DFT results

## a-SiO2 with an OH site density of 4.1 sites/nm², reaction OH* + MeSO3H → O3SMe* + H2O (MeSO3H = methanesulfonic acid), surface cell area 1.45 nm², p = 10 Pa
transition-state theory on HSE06-D3(BJ)//r2SCAN+rVV10 results
remark: not checked against measurements; one patch of a glass that a learned potential made; the slab has a lower form
Arrhenius-form activation energy for release of the gaseous product from the surface at 250 °C: 0.26 eV
lg(k_des/s⁻¹) for gaseous product desorption, T = 250 °C: 12.5

## amorphous Si3N4 bearing 4.3 fluorine atoms and 4.3 NH groups per square nanometer, reaction N-H* + MoCl5 → N-MoCl4* + HCl, surface cell area 1.16 nm², p = 10 Pa
transition-state theory on r2SCAN+rVV10 results
remark: not checked against measurements; its edge-sharing tetrahedra may be unusually reactive; one patch of a glass that a learned potential made; the slab has a lower form
Arrhenius-form activation energy for release of the gaseous product from the surface at 250 °C: 0.34 eV
log10 A (s⁻¹) for desorption of the gaseous product at 250 °C: 14.8
lg(k_des/s⁻¹) for gaseous product desorption, T = 250 °C: 11.5

## a-HfO2 with an OH site density of 6.7 sites/nm², reaction C6H6N* + H* → aniline at a full inhibitor layer of aniline (bound by aniline + OH* → C6H6N* + H2O; 4.2 per nm²), lateral cell area: 1.19 nm²
transition-state theory on optB88-vdW//r2SCAN+rVV10 results
remark: r2SCAN+rVV10 missed its lab check on layers' densities and losses; one patch of a glass that a learned potential made; other bonds change too; with estimated vibrations
Arrhenius-form activation energy for release of the gaseous product from the surface at 250 °C: 1.43 eV
lg(k_des/s⁻¹) for gaseous product desorption, T = 250 °C: 4.2

## a-TiO2 with an OH site density of 4.1 sites/nm², reaction O-H* + HfCp2Me2 → O-Hf(C5H5)2Me* + CH4 (HfCp2Me2 = bis(cyclopentadienyl)dimethylhafnium), surface cell area 1.46 nm², p = 10 Pa
transition-state theory on optB88-vdW//r2SCAN+rVV10 results
remark: not checked against measurements; one patch of a glass that a learned potential made
Arrhenius-form activation energy for release of the gaseous product from the surface at 250 °C: 0.21 eV
lg(k_des/s⁻¹) for gaseous product desorption, T = 250 °C: 10.9